Calculated properties

- Sc4Ru2ZnGa [#166]: GGA-PBEsol ΔH_f -0.53 eV atom⁻¹
- osmium disilicide (OsSi2) [#64]: BEEF-vdW (remark: doubtful: it includes the strain energy of another functional's geometry) ΔH_f -0.40 eV atom⁻¹; vs measured: formation enthalpy = -24.6 kcal/mol, or -0.356 eV/atom (298 K)
- Zn2CdHgSe4 [#121]: GGA-PBEsol ΔH_f -0.51 eV atom⁻¹
- MgIrRhAl [#216]: HSE (remark: doubtful: it includes the strain energy of another functional's geometry) ΔH_f -0.96 eV atom⁻¹
- ordered Cd0.6Hg0.4S [#44]: r²SCAN ΔH_f -0.55 eV atom⁻¹
- In5N2AsSb2 [Cm]: r2SCAN+SOC (remark: doubtful: it includes the strain energy of another functional's geometry) ΔH_f -0.02 eV atom⁻¹
- FrRbK2Br4 [P2/m]: GGA-PBEsol ΔH_f -1.83 eV atom⁻¹
- vacancy-ordered double perovskite rubidium hexabromostannate [#225]: r²SCAN ΔH_f -1.52 eV atom⁻¹
- Ru2SnPb3 [#42]: SevenNet-l3i5 (machine-learned potential) ΔH_f 0.07 eV atom⁻¹
- Ca3SnO [#123]: MACE-MPA-0 (machine-learned potential) ΔH_f -1.69 eV atom⁻¹
- Hf3PtCu2Zn3 [#189]: GGA-PBEsol ΔH_f -0.39 eV atom⁻¹
- Cs4Na4Tl4BiSb3 [#160]: GGA-PBEsol ΔH_f -0.29 eV atom⁻¹